First-principles data

We ran rev-vdW-DF2 on the reaction CH3C(O)CHCCHC* + O* → CH2C(O)CHCCHC* + OH* on Ru(0001) (remark: not checked against measurements) and found that its surface reaction energy ΔE, each adsorbate in its own cell is 0.38 eV. When the reaction MoCl5 → MoCl4* + Cl* at a full inhibitor layer of 2,2,6,6-tetramethyl-3,5-heptanedione (enol) (bound by Hthd → C11H19O2* + ½ H2; 1.3 per nm²) on clean Mo(110) surface (simulation cell cross-section 1.54 nm²) is calculated with rev-vdW-DF2//r2SCAN+rVV10 (remark: not checked against measurements; other bonds change too), the adsorbed-product state energy with respect to the isolated reactants is -6.67 eV. We ran rev-vdW-DF2 on the reaction CH3CH2CH3* → CH3CH2CH2* + H* on Co/Si-terminated CoSi(100) (remark: not checked against measurements) and found that its surface reaction energy ΔE, each adsorbate in its own cell is 0.11 eV. When the reaction acac* → CH3CCHC(CH3)O* + O* on Al/Ni-terminated NiAl(110) (acac: acetylacetonate) is calculated with rev-vdW-DF2 (remark: not checked against measurements), the surface reaction energy ΔE, each adsorbate in its own cell is -0.13 eV. We ran HSE06-D3(BJ)//r2SCAN+rVV10 on the reaction PhCOOH → C7H5O2* + H* (by O-H scission, opening one of the surface's Si-O bonds; PhCOOH = benzoic acid) on methylated a-SiO2 (SiOCH model) with 2.8 Si-CH3 and 1.4 OH per nm² (simulation cell cross-section 1.45 nm²) (remark: not checked against measurements; one patch of a glass that a learned potential made; the slab may have a lower form) and found that its adsorbed-product state energy with respect to the isolated reactants is -0.04 eV. We ran optB88-vdW//r2SCAN+rVV10 on the reaction BuSH → SBu* + H* (by S-H scission; BuSH = butanethiol) on bare (100) face of TiC (simulation cell cross-section 1.21 nm²) (remark: not checked against measurements) and found that its energy change from isolated reactants to adsorbed products, surface annealed is -1.55 eV. When the reaction Ru(EtCp)2 → C14H17Ru* + H* (by C-H scission; Ru(EtCp)2 = bis(ethylcyclopentadienyl)ruthenium) at a full inhibitor layer of pyridine (bound by pyridine → C5H4N* + ½ H2; 4.7 per nm²), less one molecule per cell, on bare Cu(111) (1.48 nm² cell) is calculated with r2SCAN+rVV10 (remark: not checked against measurements), the adsorbed-product state energy with respect to the isolated reactants is 0.54 eV. We ran r2SCAN+rVV10 on the reaction C5H7O2* + H2O → Hacac + OH* at a full inhibitor layer of acetylacetone (enol) (bound by Hacac + NH2* → C5H7O2* + NH3; 3.4 per nm²) on a-Si3N4 with an areal density of 4.3 per nm² for NH2 and 4.3 per nm² for NH (simulation cell cross-section 1.16 nm²) (remark: this method missed its lab check on layers' densities and losses; its edge-sharing tetrahedra may be unusually reactive; one patch of a glass that a learned potential made; the slab has a lower form) and found that its adsorbed-product state energy with respect to the isolated reactants is -0.86 eV, its overall reaction energy, separated reactants to separated products is -0.23 eV and its product desorption energy is 0.63 eV. We ran HSE06-D3(BJ)//r2SCAN+rVV10 on the reaction H2Se(g) → SeH* + H* (dissociative adsorption) at the two atoms of one dimer (bare Si and bare Si) on clean Si(001) 2×1 (periodic surface cell, 2.36 nm²) (remark: not checked against measurements) and found that its overall reaction energy, from the separated reactants to the product is -2.78 eV. When CH3N(CH)CH3(ads) → CH3N(CH)CH2(ads) + H(ads) on Ni-terminated δ-Ni2Si(100) (axes b < a < c) is calculated with optB88-vdW//rev-vdW-DF2 (remark: not checked against measurements), the surface reaction energy ΔE, each adsorbate in its own cell is 0.20 eV. We ran optB88-vdW//rev-vdW-DF2 on SiHOCH(CH2N(CH3)2)(CH3)* → dmap* + SiH* on Si-terminated NiSi2(111) (dmap: 1-dimethylamino-2-propoxide) (remark: not checked against measurements) and found that its surface reaction energy ΔE, each adsorbate in its own cell is -0.42 eV. We ran optB88-vdW//rev-vdW-DF2 on the surface reaction TiCl2* + H* → TiCl* + HCl* on the Si-terminated (111) surface of C54 TiSi2 (remark: this method puts whole depositions too far uphill) and found that its surface reaction energy ΔE, each adsorbate in its own cell is 1.23 eV.